DFT results

Task: estimate the transition-state theory on r2SCAN+rVV10 result for the reaction Ti(NMe2)4 → Ti(NMe2)3* + NMe2* (dissociative adsorption) on bare Mo(110) surface (periodic surface cell, 1.12 nm²) (remark: this method missed its lab check on barriers).
Answer: log10 of the rate constant in s⁻¹ from the adsorbed state at 100 °C 6.2, log10 of the rate constant in s⁻¹ from the adsorbed state at 200 °C 7.5, log10 of the rate constant in s⁻¹ from the adsorbed state at 300 °C 8.3 and log10 of the rate constant in s⁻¹ from the adsorbed state at 400 °C 8.9

Q: What does LAK on r2SCAN geometries give for an O atom (neighbours Ga at 1.84 Å (which has 4 O), Ga at 1.84 Å (4 O), In at 2.50 Å (5 O); 2.35 Å from the defect) at interstitial H (charge -1; as H on metal; nearest metals In at 1.8 Å, In at 1.9 Å, Zn at 2.6 Å, Ga at 2.8 Å and In at 3.4 Å) in InGaZnO<sub>4</sub> (amorphous, low density, 5.24 g/cm³) (remark: such values missed their lab check; a learned potential made the glass; usually not the lowest form at this charge; includes a lasting rearrangement of the glass)?
A: The ¹⁷O quadrupolar coupling constant C_Q is 5.39 MHz and the electric field gradient asymmetry parameter is 0.37.

Q: What does r2SCAN+rVV10 give for the perovskite polymorph of LaLuO<sub>3</sub> ((001) epitaxial film at a biaxial misfit strain of +1%, P21/m phase) (remark: not checked against measurements)?
A: The effective coordination number (ECoN) of Lu is 6, the largest Lu displacement magnitude u<sub>max</sub> from ideal positions is 0.00 Å and the largest O displacement magnitude u<sub>max</sub> from ideal positions is 0.73 Å.

Task: estimate the r2SCAN-D4//ωB97X-D3(BJ) result for the gas-phase dissociative electron attachment e⁻ + CF → C⁻ + F (remark: not checked against measurements).
Answer: 0 K thermochemical threshold energy 4.26 eV

Task: estimate the ωB97M-V without VV10//ωB97X-D3(BJ) result for gaseous MoCl(NCMe) (name: (acetonitrile)chloromolybdenum) (remark: not checked against measurements; a ground state's spin is unsure).
Answer: isotropic static electronic polarizability 15.7 Å³

Task: estimate the ωB97M-V/C-PCM//B3LYP-D4 with no outer waters and a literature proton hydration energy result for the aqueous equilibrium C2H3N3 ⇌ C2H2N3⁻ + H⁺ (ligand, in any protonation state: 1,2,3-triazole) (remark: the same calculation in ωB97M-V/SMD missed its lab check).
Answer: −log K<sub>a</sub> at 25 °C 11.6

Q: What does r2SCAN+rVV10 give for AlN(10-10), with one F on each top Al and one H on each top N, after replacing 6.5 N per nm² by 3 F each (0.93 nm^2 surface supercell) (remark: a rebuilt layer, which a real surface needn't reach)?
A: The mean net atomic charge (Bader) before modification, surface Al that gains 1 added F neighbours is 2.50 e, the post-modification mean Bader charge of surface Al bound to 1 added F is 2.52 e, the average initial length of the Al–N back bonds left unbroken by the modification, for surface Al atoms that bond to 1 added F is 1.888 Å and the mean bond distance from surface Al carrying 1 added F to its back-bonded N neighbors, intact bonds, after modification is 1.860 Å.

Q: What does HSE06-D3(BJ)//r2SCAN+rVV10 with a ωB97M-V cluster correction give for the etch step (*Ge)2(*GeF)SiF + F(g) → (*Ge)2SiF2 + *GeF• (F• breaking the Si-Ge dimer bond, from the Si side) on Si<sub>0.5</sub>Ge<sub>0.5</sub>(100) (2×1) reconstruction with one F on each atom of the dimers (initial bond lengths at one Si site: Si–F 1.59 Å, Si–Ge 2.38, 2.39, 2.46 Å, cell area 1.22 nm²) (remark: not checked against measurements; one random arrangement of the alloy)?
A: The ΔE<sub>rxn</sub> (separated reactants → product) is -4.42 eV.

Q: What does harmonic transition-state theory on rev-vdW-DF2 give for the dissociation of CH<sub>3</sub>Cl* into CH<sub>3</sub>* and Cl* on N-terminated ε-TaN(10-11) (remark: this method missed its lab check on barriers)?
A: The lg(k<sub>fwd</sub>/s⁻¹) at 200 °C is 11.9, the lg(k<sub>fwd</sub>/s⁻¹) at 300 °C is 12.3, the lg(k<sub>fwd</sub>/s⁻¹) at 400 °C is 12.5, the log10 of the reverse rate constant in s⁻¹ at 300 °C, per site at unit coverages is -10.2 and the log10 of the reactive sticking coefficient at 300 °C is 0.0.

Task: estimate the HISS result for missing oxygen atom in amorphous Ga-Zn oxide with an Ga-to-Zn atomic ratio of 1:5 (150-atom model no. 2) (remark: a learned potential made the glass; not checked against measurements).
Answer: activation energy for long-range migration out of the deepest trap site, charge +2 1.75 eV

Task: estimate the B3LYP-D4/C-PCM result for the second intermediate in the aqueous cleavage of the Si-N bond of Si(NH2)3-N(SiH3)2 (a cluster model of silicon nitride) by HF2⁻ with NH4⁺ (3 further explicit waters, etchant at 1 mol/L, its parts already together, associative path; at this point: adduct).
Answer: Si–N(leaving group) distance 1.742 Å, d(Si–F) of the new bond 1.707 Å and angle θ between the newly formed bond and the bond to the leaving group (LG) 93 deg

Task: estimate the r2SCAN+rVV10//rev-vdW-DF2 result for SiH<sub>3</sub>N(CH<sub>3</sub>)<sub>2</sub> adsorbed on the Si-terminated (112) surface of tetragonal MoSi<sub>2</sub> precovered with Si at 16.9 nm⁻² (cell cross-section 1.24 nm^2) (remark: the same calculation in rev-vdW-DF2 missed its lab check on clean surfaces; the surface itself rearranges; the layer has a lower arrangement that the search missed).
Answer: surface binding energy of the adsorbate, E<sub>b</sub> (negative if bound) -1.26 eV and coverage-induced change in adsorption energy from the clean surface (positive if weaker) 0.12 eV

Q: What does detailed balance with unit sticking on rev-vdW-DF2 give for the cyclo-CH<sub>2</sub>CH<sub>2</sub>CH<sub>2</sub>CH<sub>2</sub>CH<sub>2</sub>CH<sub>2</sub>CH<sub>2</sub>CH<sub>2</sub> adsorption structure on Cu(111) (remark: this method missed its lab check on binding energies)?
A: The log10(k<sub>d</sub>/s⁻¹) for desorption at 200 °C is 10.0, the log10(k<sub>d</sub>/s⁻¹) for desorption at 300 °C is 11.0 and the log10(k<sub>d</sub>/s⁻¹) for desorption at 400 °C is 11.7.

Q: What does transition-state theory on ωB97M(2)//PBE0-D3(BJ) give for the gas-phase reaction W(OEt)6 → WH(OEt)5 + MeCHO (remark: not checked against measurements)?
A: The log10[k∞(200 °C)/s⁻¹] is -12.1, the log10[k∞(300 °C)/s⁻¹] is -7.7 and the log10[k∞(400 °C)/s⁻¹] is -4.6.

Q: What does r2SCAN+rVV10 give for a surface O atom (bonded to H and 2 Hf; donating an H bond to Br; 0.1 Å above the adsorbate-free surface's top heavy atom) beside reacted HBr (split into Br (on Hf) and H (on O)) on bare m-HfO<sub>2</sub>(001) surface (adsorbed at a surface density of 0.95 × 10¹⁴ per cm²) (remark: the surface is metastable, as it has a lower form; other products may be lower)?
A: The O–H bond length is 0.97 Å, the length of the shortest oxygen–hafnium bond is 2.08 Å, the largest bond length d(O–Hf) is 2.16 Å and the H···acceptor distance of the hydrogen bond donated to Br is 2.49 Å.

Q: What does RPBE//rev-vdW-DF2 give for the reaction CCCC* → 2 C2* on Al/Ir-terminated IrAl(110)?
A: The activation energy (E<sub>a</sub>) relative to the adsorbed reactant state is 1.43 eV.

Q: What does scalar-relativistic r2SCAN give for a pair of neutral Ni and Cs atoms in vacuum (classical trajectories on the repulsive branch of the lowest potential curve found, Ni impinging on stationary Cs, laboratory impact energy) (remark: not checked against measurements)?
A: The cross-section for nuclear stopping at an energy of 144 eV is 260 eV Å², the cross-section for nuclear stopping at an energy of 432 eV is 508 eV Å², the cross-section for nuclear stopping at an energy of 1442 eV is 959 eV Å² and the cross-section for nuclear stopping at an energy of 4325 eV is 1520 eV Å².

Q: What does transition-state theory on r2SCAN+rVV10 give for the ligand transfer F* + SiCl4 → Cl* + SiFCl3, which hands Cl to the added Zr atom (originally bonded to 6 F) on (100) surface of β-ZrF<sub>4</sub> with one ZrF<sub>4</sub> unit added (1.54 nm^2 surface supercell) (remark: this method missed its lab check on barriers)?
A: The log10 of the reaction rate per free site (s⁻¹) from the gas at 1 Torr and 150 °C is -2.8, the log10 of the reaction rate per free site (s⁻¹) from the gas at 1 Torr and 250 °C is -2.3, the log10 of the reaction rate per free site (s⁻¹) from the gas at 1 Torr and 350 °C is -1.9, the log10 of the rate constant (s⁻¹) from the adsorbed state at 150 °C is 3.6, the log10 of the rate constant (s⁻¹) from the adsorbed state at 250 °C is 5.0 and the log10 of the rate constant (s⁻¹) from the adsorbed state at 350 °C is 6.0.

Task: estimate the r2SCAN+rVV10 result for the reaction SiCl3CH3(g) → SiCl2CH3* + Cl* (dissociative adsorption) at two neighbouring top atoms (bare Si and bare Si) on 4H-SiC(0001) that is otherwise covered with H (periodic surface cell, 0.98 nm²) (remark: this method missed its lab check on barriers; a spin crossing wasn't calculated; its electronic state is in doubt).
Answer: apparent barrier referenced to separated reactants -0.10 eV

Task: estimate the r2SCAN+rVV10 result for (La,Gd):ZrO<sub>2</sub>, tetragonal P42/nmc, 3.12% La plus 3.12% Gd cation-site substitution with compensating vacancies on 1.56% of O sites (0 GPa, Zr<sub>30</sub>LaGdO<sub>63</sub> quasirandom supercell, single configuration) (remark: this method missed its lab check).
Answer: average clamped static dielectric constant 46.8, smallest eigenvalue of the static ε<sub>r</sub> tensor at zero strain change 21.1, intermediate principal low-frequency dielectric constant at constant strain, ionic plus electronic 53.0 and maximum principal value of the clamped static dielectric tensor (constant strain) 66.2

Q: What does DFT (PBEsol) give for Pb<sub>3</sub>Pd<sub>5</sub> (space group C2/c, No. 15) (r2SCAN-optimized geometry, lattice parameters a > b > c)?
A: The ratio λ/⟨σ⟩ of mean free path to direction-averaged conductivity (constant λ) is 18.0 ×10⁻¹⁶ Ω m².

Q: What does r2SCAN ΔSCF on r2SCAN+rVV10 geometries give for a surface Al atom (bonded to 3 O, and to Cl of the adsorbate; 0.4 Å above the adsorbate-free surface's top heavy atom; one of 3 alike) beside reacted NbCl5 (split into Cl4Nb (on Al and O) and Cl (on Al)) on bare α-Al2O3(0001) (coverage 0.73 per nm²) (remark: its lab check passed, but had no case like this; other products may be lower)?
A: The ΔE<sub>B</sub>(Al 2p3/2) relative to the substrate line is 0.32 eV, the Al 2p3/2 BE shift from the substrate line (initial-state part only) is 0.13 eV and the final-state term of ΔE<sub>B</sub>(Al 2p3/2) relative to the substrate peak is 0.19 eV.

Q: What does rev-vdW-DF2 give for subsurface interstitial H under the Al-terminated Al3Ta(110) surface (the most weakly bound atom of an adsorbed layer of 10.0 H atoms/nm² (7 per cell), with the others left on the surface, most stable site up to 2.15 Å deep)?
A: The vibrational wavenumber of H in the frozen host (lowest of its three modes) is 622 cm^-1, the middle of the three vibrational frequencies of H (host atoms fixed) is 748 cm^-1 and the H local vibrational mode (LVM) frequency, highest of three, host frozen is 1612 cm^-1.

Task: estimate the DD-PBE0 on HSE06 geometries result for the Si<sub>i</sub> defect in diamond cubic Si (charge +1, spin 1/2, about C3v symmetry, nucleus: Si with 5 Si at 2.35 to 2.47 Å, 2.41 Å from the atom with the most spin, mean of 3 alike) (remark: this charge is never the stable one).
Answer: Voronoi spin population of the atom 0.042 electrons